DFT results

At the HSE06 on r2SCAN geometries level, a Ga atom (bonded to 4 O; to 5 O without the defect; 2.28 Å from the defect) at an O vacancy (charge +2; the missing O was bonded to 2 Ga and 1 Zn; nearest metals Zn at 1.8 Å, Ga at 2.2 Å, Ga at 2.3 Å, Zn at 2.9 Å and Zn at 3.4 Å) in am-InGaZnO4 (remark: such values missed their lab check; a learned potential made the glass) shows a ⁷¹Ga quadrupole coupling constant (C_Q) of -12.7 MHz.
According to LAK on r2SCAN geometries, a Ga atom (neighbours O at 1.79, 1.84 and 1.85 Å; H at 1.63 Å; nearest metal In at 3.11 Å; 1.63 Å from the defect) at an O vacancy holding one H (charge +1; as H on metal; the missing O was bonded to 2 In and 1 Ga; nearest metals Ga at 2.0 Å, In at 2.4 Å, In at 2.7 Å, In at 3.1 Å and In at 3.3 Å) in amorphous In-Ga-Zn oxide (In:Ga:Zn = 10:1:1) (remark: such values missed their lab check; a learned potential made the glass; the sign means little, as η is near 1) has a ⁷¹Ga quadrupole coupling constant (C_Q) of 8.6 MHz and an electric-field-gradient (EFG) asymmetry η of 0.95.
According to HSE06 on r2SCAN geometries, a Ga atom (bonded to 4 O; 3.89 Å from the defect) at an O vacancy holding one H (charge -1; as H on metal; the missing O was bonded to 3 Ga; nearest metals Ga at 1.4 Å, Zn at 2.0 Å, Ga at 2.3 Å, Zn at 3.0 Å and Ga at 3.2 Å) in amorphous mixed oxide of indium, gallium and zinc in the atomic proportions 1:2:1 (remark: such values missed their lab check; a learned potential made the glass; metals trap two of the electrons, and in HSE06 such forms are almost never as stable as charge +1; the sign means little, as η is near 1) has a ⁷¹Ga quadrupole coupling constant (C_Q) of 15.8 MHz.
According to LAK on r2SCAN geometries, a Ga atom (bonded to 5 O at 1.84 to 2.04 Å) in amorphous oxide of Ga and Zn in the atomic ratio 5:1 (undefected host, quenched structure no. 2) (remark: such values missed their lab check; a learned potential made the glass; the sign means little, as η is near 1) has a ⁷¹Ga quadrupole coupling constant (C_Q) of -8.5 MHz.
According to LAK on r2SCAN geometries, a Ga atom (bonded to 4 O; 3.55 Å from the defect) at an O vacancy (charge 0; the missing O was bonded to 1 In and 2 Ga; nearest metals Ga at 1.5 Å, Ga at 1.5 Å, In at 2.3 Å, Ga at 2.7 Å and Ga at 3.5 Å) in amorphous mixed oxide of indium, gallium and zinc in the atomic proportions 2:3:1 (remark: such values missed their lab check; a learned potential made the glass) has a ⁷¹Ga quadrupole coupling constant (C_Q) of -23.1 MHz.
At the LAK on r2SCAN geometries level, a Ga atom (bonded to 4 O; 2.77 Å from the defect) at interstitial H (charge +1; as a hydroxyl; nearest metals Ga at 2.3 Å, Ga at 2.3 Å, Ga at 2.8 Å, Ga at 2.8 Å and Ga at 3.2 Å) in am-Ga2O3 (remark: such values missed their lab check; a learned potential made the glass) shows a ⁷¹Ga quadrupole coupling constant (C_Q) of 13.6 MHz.
According to HSE06 on r2SCAN geometries, a Ga atom (with a share of the trapped electrons; neighbours O at 1.90, 1.92 and 1.95 Å; nearest metal Ga at 2.40 Å; 1.79 Å from the defect) at an O vacancy holding one H (charge -1; as H on metal; the missing O was bonded to 3 Ga; nearest metals Ga at 1.6 Å, Ga at 1.8 Å, Ga at 2.1 Å, Ga at 3.4 Å and Ga at 3.6 Å) in amorphous mixed oxide of indium, gallium and zinc in the atomic proportions 1:3:2 (remark: such values missed their lab check; a learned potential made the glass; metals trap two of the electrons, and in HSE06 such forms are almost never as stable as charge +1) has a ⁷¹Ga quadrupole coupling constant (C_Q) of -24.7 MHz and an electric-field-gradient (EFG) asymmetry η of 0.68.
At the r2SCAN level, a Ga atom (bonded to 4 O; 3.77 Å from the defect) at an O vacancy holding one H (charge +1; as H on metal; the missing O was bonded to 3 Ga; nearest metals Ga at 1.8 Å, Ga at 2.3 Å, Ga at 2.8 Å, Ga at 3.0 Å and Ga at 3.1 Å) in amorphous mixed oxide of indium, gallium and zinc in the atomic proportions 1:4:1 (remark: such values missed their lab check; a learned potential made the glass) shows a ⁷¹Ga quadrupole coupling constant (C_Q) of 24.5 MHz and an electric-field-gradient (EFG) asymmetry η of 0.69.
At the LAK on r2SCAN geometries level, a Ga atom (bonded to 5 O; 2.39 Å from the defect) at interstitial H (charge +1; as a hydroxyl; nearest metals Ga at 2.4 Å, In at 2.5 Å, Ga at 2.5 Å, In at 2.6 Å and In at 3.3 Å) in amorphous In-Ga oxide (In:Ga = 3:1) (remark: such values missed their lab check; a learned potential made the glass) shows a ⁷¹Ga quadrupole coupling constant (C_Q) of 15.6 MHz.
According to LAK on r2SCAN geometries, a Ga atom (neighbours O at 1.87, 1.88, 1.91 and 2.08 Å; H at 1.77 Å; nearest metal In at 3.11 Å; 1.77 Å from the defect) at interstitial H (charge -1; as H on metal; nearest metals Ga at 1.8 Å, In at 1.8 Å, Zn at 2.9 Å, In at 3.0 Å and In at 3.3 Å) in amorphous In-Ga-Zn oxide (In:Ga:Zn = 3:1:2) (remark: such values missed their lab check; a learned potential made the glass; usually not the lowest form at this charge) has a ⁷¹Ga quadrupole coupling constant (C_Q) of 18.9 MHz and an electric-field-gradient (EFG) asymmetry η of 0.28.
At the r2SCAN level, a Ga atom (bonded to 4 O at 1.81 to 1.93 Å) in amorphous oxide of Ga and Zn in the atomic ratio 2:1 (undefected host, quenched structure no. 2) (remark: such values missed their lab check; a learned potential made the glass) shows a ⁷¹Ga quadrupole coupling constant (C_Q) of 22.2 MHz and an electric-field-gradient (EFG) asymmetry η of 0.27.
At the r2SCAN level, a Ga atom (bonded to 4 O; 3.78 Å from the defect) at an O vacancy holding one H (charge -1; as H on metal; the missing O was bonded to 3 In and 1 Ga; nearest metals In at 1.7 Å, Ga at 2.2 Å, In at 2.2 Å, Ga at 2.5 Å and Ga at 3.5 Å) in amorphous In-Ga oxide (In:Ga = 2:1) (remark: such values missed their lab check; a learned potential made the glass; metals trap two of the electrons, and in HSE06 such forms are almost never as stable as charge +1) shows a ⁷¹Ga quadrupole coupling constant (C_Q) of 17.5 MHz and an electric-field-gradient (EFG) asymmetry η of 0.55.
At the r2SCAN level, a Ga atom (bonded to 4 O at 1.81 to 1.92 Å) in amorphous In-Ga-Zn oxide (In:Ga:Zn = 1:1:2) (defect-free, quenched sample 4) (remark: such values missed their lab check; a learned potential made the glass) shows a ⁷¹Ga quadrupole coupling constant (C_Q) of 26.9 MHz and an electric-field-gradient (EFG) asymmetry η of 0.35.
According to r2SCAN, a Ga atom (bonded to 4 O; to 5 O without the defect; 2.31 Å from the defect) at an O vacancy (charge +2; the missing O was bonded to 2 In, 1 Ga and 1 Zn; nearest metals Ga at 2.3 Å, In at 2.3 Å, In at 2.5 Å, Zn at 2.7 Å and In at 3.6 Å) in amorphous mixed oxide of indium, gallium and zinc in the atomic proportions 4:1:1 (remark: such values missed their lab check; a learned potential made the glass; includes a lasting rearrangement of the glass) has a ⁷¹Ga quadrupole coupling constant (C_Q) of -8.1 MHz and an electric-field-gradient (EFG) asymmetry η of 0.51.
According to HSE06 on r2SCAN geometries, a Ga atom (bonded to 4 O; 3.97 Å from the defect) at an O vacancy holding one H (charge +1; as H on metal; the missing O was bonded to 1 In and 2 Ga; nearest metals In at 1.9 Å, Ga at 2.4 Å, Ga at 2.7 Å, Zn at 3.2 Å and Zn at 3.3 Å) in amorphous mixed oxide of indium, gallium and zinc in the atomic proportions 2:1:1 (remark: such values missed their lab check; a learned potential made the glass) has a ⁷¹Ga quadrupole coupling constant (C_Q) of -18.4 MHz.
According to LAK on r2SCAN geometries, a Ga atom (bonded to 4 O; 2.55 Å from the defect) at interstitial H (charge -1; as H on metal; nearest metals Ga at 1.6 Å, Ga at 2.5 Å, Ga at 2.5 Å, In at 2.9 Å and Ga at 3.2 Å) in amorphous In-Ga oxide (In:Ga = 1:1) (remark: such values missed their lab check; a learned potential made the glass; usually not the lowest form at this charge) has a ⁷¹Ga quadrupole coupling constant (C_Q) of 17.7 MHz.